Calculated properties

Within HSE06@PBE, calcium chloride (111) (Fm-3m) (3.8 Å slab) is found to have a conduction band minimum below the vacuum level of 2.03 eV.

Within GGA-PBE, WSi3C4 (P3m1) is found to have a bulk modulus K of 220 GPa.

Sn8AuPd (010) (C222) (17.3 Å slab) was studied in PET-OMat-S (machine-learned potential), where its surface energy equals 0.30 J m⁻².

A neutral N monovacancy (V_N) (next to 3 Si) in ordered Ge0.5Si2.5N4 (I-4) (simulation box of 28 atoms) was studied in DFT-LDA (remark: doubtful), where its total spin magnetic moment of the cell equals 0.436 μB and its largest atomic spin magnetic moment equals 0.033 μB.